Computed values

formula, case, theory, remark, result
gaseous Co(C2Me2)(CO)2(NO), name: (2-butyne)dicarbonyl(nitrosyl)cobalt, ωB97M-V//ωB97X-D3(BJ), not checked against measurements; the double hybrid and the other functionals disagree; spin-contaminated, vertical electron affinity 0.11 eV; negative-ion vertical detachment energy 1.45 eV
gaseous Co(NH2)(iPr-amd), "name: amido(N,N'-diisopropylacetamidinato)cobalt", PBE0-D3(BJ)//ωB97X-D3(BJ), not checked against measurements, vertical electron affinity 0.08 eV; adiabatic EA 0.36 eV; negative-ion vertical detachment energy 0.86 eV